Crystal; Space group; Case; Method; Remark; Result
gas-phase dissociative electron attachment e⁻ + RhMe(CO) → Rh(CO) + CH3⁻; -; -; ωB97M-V//ωB97X-D3(BJ); not checked against measurements; thermochemical threshold at 0 K 2.07 eV
sinoite (Si2N2O); -; point defect Sb_Si, charge 0, spin 1/2, about C1 symmetry, nucleus: N with 2 Si at 1.69 Å and 1 Sb at 2.02 Å, 2.02 Å from the atom with the most spin; HSE06; -; PAW-sphere p spin population of the atom 0.151 electrons
Al in place of one Ni atom 0.7 Å below the Si-terminated NiSi2(111) surface; -; -; r2SCAN+rVV10 on rescaled rev-vdW-DF2 geometries; "the same calculation in rev-vdW-DF2 missed its lab check on pure metals; reference state: metastable, as a structure with a displaced host atom lies lower"; solute segregation energy (zero at the corresponding site 3.8 Å deep, negative where this site is more stable) -1.29 eV
vanadium film strained to the in-plane lattice constant of bare cubic TaN(100); -; -; rev-vdW-DF2; "the same calculation in r2SCAN+rVV10 missed its lab check on wetting; the program warned about an electronic state; depends on the slab's thickness, as the crystal is unstable; a soft, vacancy-free slab, unlike the real crystal; the slab's layers can slide, which moves energies by 0.2 eV"; adsorption energy per atom of the first monolayer, free-atom reference (positive = exothermic) 4.97 eV
substitutional N at the S site in a freestanding 2H-MoS2 monolayer under a tensile biaxial strain of 4%; -; -; rev-vdW-DF2; such values missed their lab check; "(0/+1) charge transition level above the VBM -0.14 eV; (0/+1) charge transition level below the CBM 1.04 eV; Fermi-level position of the +1/0 charge-state transition, with the vacuum level as zero -6.08 eV; (-1/0) charge transition level above the VBM 0.67 eV; (-1/0) charge transition level below the CBM 0.23 eV; Fermi-level position of the 0/-1 charge-state transition, with the vacuum level as zero -5.27 eV"
isolated neutral O–Tc diatomic system; -; zero of energy at infinitely separated atoms, lowest electronic state obtained; scalar-relativistic MP2; not checked against measurements; "E_int at R = 0.7 Å 208.7 eV; E_int at R = 0.8 Å 112.8 eV; E_int at R = 0.9 Å 60.95 eV; E_int at R = 1 Å 32.16 eV; E_int at R = 1.1 Å 15.58 eV; E_int at R = 1.2 Å 5.774 eV"
the gas-phase dissociation In(OH)⁻ → In⁻ + OH; -; -; ωB97M-V//ωB97X-D3(BJ); "not checked against measurements; an atom's spin-orbit lowering may be too small; more diffuse functions might bind the anion more"; fragmentation energy at 0 K 3.79 eV
non-crystalline In–Ga–Zn oxide with [In]:[Ga]:[Zn] = 4:1:1; -; "O atom (bonded to 3 In and 1 Ga; 2.61 Å from the defect) at an O vacancy holding two H (charge +2; as one H on metal and a hydroxyl; the missing O was bonded to 3 In and 1 Zn; nearest metals Zn at 1.9 Å, In at 2.1 Å, In at 2.2 Å, In at 2.4 Å and In at 3.6 Å)"; HSE06 on r2SCAN geometries; "such values missed their lab check; a learned potential made the glass"; ¹⁷O quadrupole coupling C_Q (eQV_zz/h) 2.90 MHz
non-crystalline In–Ga–Zn oxide with [In]:[Ga]:[Zn] = 3:1:1; -; "12 O atoms (those within 4 Å of the defect) at an O vacancy (charge 0; the missing O was bonded to 3 In and 1 Ga; nearest metals In at 1.7 Å, Ga at 1.7 Å, In at 2.6 Å, In at 2.8 Å and In at 3.5 Å)"; r2SCAN; "not checked against measurements; a learned potential made the glass"; initial-state ⟨EB(defect) − EB(no defect)⟩ for the O 1s level of the same atoms 0.05 eV
an O vacancy holding one H in amorphous In2O3; -; mean over sites, Fermi level at the conduction band minimum, against ½O2 and ½H2; r2SCAN; "a learned potential made the glass; not checked against measurements; only 7 of 21 sites gave a value; some of its traps are shallow in r2SCAN, and may ionise in a larger cell"; defect formation energy E^f[X^q] for q = -1 5.01 eV
wurtzite Al0.67Sc0.33N co-doped with Zn (2.08% of cation sites) and Hf (2.08% of cation sites); -; zero stress, one Al30Sc16HfZnN48 special quasirandom structure (SQS); LDA; not checked against measurements; "unit-cell parameter a 3.261 Å; c-axis lattice parameter 4.915 Å"
reaction [Ru(C2H6O7P2)(H2O)4]⁺(aq) ⇌ [Ru(C2H5O7P2)(H2O)4](aq) + H⁺(aq); -; ligand, in any protonation state: 1-hydroxyethane-1,1-diphosphonate; ωB97M-V/SMD//B3LYP-D4 with 12 explicit outer waters; "this method missed its lab check; the method's mean absolute error on like measurements is 1.6 log units"; "pKa value at 25 °C 0.1; standard-state reaction Gibbs free energy (25 °C) 0.7 kJ mol⁻¹"
low-density non-crystalline InGaZnO4 (mass density 5.53 g/cm³); -; "O atom (bonded to 2 In and 1 Zn; to 3 In and 1 Zn without the defect; 3.00 Å from the defect) at an O vacancy (charge +2; the missing O was bonded to 2 In and 1 Zn; nearest metals Zn at 2.8 Å, In at 2.9 Å, Zn at 3.2 Å, In at 3.3 Å and Ga at 3.6 Å)"; r2SCAN; "not checked against measurements; a learned potential made the glass; without the cell's charged background, about 0.2 eV higher per unit of positive charge; with the core hole its sign may differ"; "initial-state contribution to the O 1s binding energy shift from the average over O atoms in the defect-free film -0.21 eV; O 1s BE shift (initial state only, same atom, defective minus pristine) 0.15 eV"
non-crystalline In–Ga–Zn oxide with [In]:[Ga]:[Zn] = 1:1:4; -; "O atom (bonded to 1 Ga and 2 Zn; 2.93 Å from the defect) at an O vacancy holding one H (charge +1; as H on metal; the missing O was bonded to 2 Ga and 1 Zn; nearest metals Zn at 1.9 Å, Ga at 1.9 Å, Ga at 1.9 Å, Ga at 3.2 Å and Ga at 3.4 Å)"; r2SCAN; "such values missed their lab check; a learned potential made the glass; the sign means little, as η is near 1"; "¹⁷O quadrupole coupling C_Q (eQV_zz/h) -4.10 MHz; quadrupolar asymmetry 0.99"
3C-SiC; F-43m, no. 216; point defect N_i, 3C polytype, charge 0, spin 1/2, about C2v symmetry, nucleus: Si with 4 C at 1.85 to 1.89 Å, 4.41 Å from the atom with the most spin, mean of 4 alike; r2SCAN on HSE06 geometries; -; local spin population from Voronoi analysis 0.006 electrons
Si-O bond breaking by NH2O⁻ in the water-solvated Si(CH3)3-OSiH3 cluster model of a low-permittivity organosilicate; -; with 3 extra explicit water molecules and 1 M etchant, via an associative route; ωB97M-V/SMD//B3LYP-D4; this method missed its lab check; "G(reactant complex) − G(separated reactants) at 25 °C 31.4 kJ mol⁻¹; Gibbs energy of activation Δ‡G for TS1 measured from the isolated reactants (formation of the Si-O bond, 25 °C) 45.6 kJ mol⁻¹; free energy of the adduct intermediate relative to the isolated reactants at 25 °C 38.7 kJ mol⁻¹; ΔG‡(TS2) with respect to the separated reactants for Si–O bond scission at 25 °C 53.9 kJ mol⁻¹; G_rel of the product complex (25 °C, reference: infinitely separated reactants) 6.9 kJ mol⁻¹"
Mo; Im-3m; solute Ag on the (110) surface, unreconstructed, with the step along [1-11], on the vicinal (5 4 -1) surface with terraces 11.5 Å wide, one Ag per 8.1 Å of step, relative to Ag in place of a top-layer Mo atom in the terrace's middle; RPBE on rescaled PBEsol geometries; "not checked against measurements; a single point with large forces left, so relaxing it would change the energy"; "site energy of the solute embedded in the step edge in place of one molybdenum atom -0.36 eV; substitutional site energy at a surface-layer Mo position at the step bottom 0.87 eV; relative energy of the step-bound adatom configuration (additional Mo atom taken at the bulk energy per atom) -0.60 eV; site energy of the solute adsorbed on the terrace, with a bulk reservoir for the extra molybdenum atom -0.30 eV"
bond scission step C2H2* → CHC* + H* on the Al/Ni-terminated (110) facet of NiAl decorated with Al adatoms at 12.8 nm⁻²; -; simulation cell of 0.94 nm² in the surface plane; RPBE//rev-vdW-DF2; "not checked against measurements; an adsorbed state may be short-lived"; reaction energy with each species adsorbed separately 0.99 eV
isolated neutral K–Ba diatomic system; -; lowest state found, classical two-body scattering using the repulsive portion of V(R), COM collision energy; scalar-relativistic MP2; not checked against measurements; "transport cross section at 100 eV 5.26 Å²; transport cross section at 300 eV 3.03 Å²; transport cross section at 1000 eV 1.47 Å²; transport cross section at 3000 eV 0.725 Å²"
surface reaction CCHCH2CH(O)CHC(ads) + O(ads) → CCHCH(O)CH2CC(ads) + OH(ads) on W(110); -; -; RPBE//rev-vdW-DF2; not checked against measurements; reaction energy with each species adsorbed separately 0.42 eV
gas-phase reaction BHBr2 → BHBr + Br; -; -; PBE0-D3(BJ); -; "B-Br bond length to the leaving ligand in the reactant 1.889 Å; Wiberg-Mayer bond order to the leaving group (total) 1.30; k_rel (relaxed force constant) of the bond undergoing dissociation 299 N/m; Bader charge of the leaving ligand in the reactant -0.59 e; non-ZPE-corrected dissociation energy to fragments in their unrelaxed geometries 448 kJ mol⁻¹"
missing O atom with 2 H atoms added, near the boundary of amorphous Al2O3 on amorphous InGaZn4O7; -; 1.0 angstroms inside the InGaZn4O7 (amorphous) from interface 1; HISS; "one site in one model; a lower structure may be missing; the passivant doesn't stay bonded at the defect; not checked against measurements"; "energy released on binding 2 free H atoms, for EF = E_VBM of amorphous InGaZn4O7 10.90 eV; passivation energy gain relative to 2 free H atoms (positive = bound), for a midgap Fermi level in a-InGaZn4O7 7.50 eV"
gaseous Al(tBu)Cl2⁺; -; doublet, cation of: (tert-butyl)dichloroaluminium; ωB97X-D3(BJ); -; ZPE 3.336 eV
Hf0.5Zr0.5O2 (polar orthorhombic Pca2₁) doped with Al on 6.25% of the cation sublattice and charge-balanced by vacancies on 1.56% of O sites; -; (111) layer under equibiaxial strain of -1%, one Hf15Zr15Al2O63 special quasi-random cell, domain-wall-free polarization reversal through the tetragonal phase; r2SCAN+rVV10; the tetragonal structure is distorted; "volume per cation at the transition state 33.40 Å³; calculated energy band gap (at the transition state) 4.0 eV"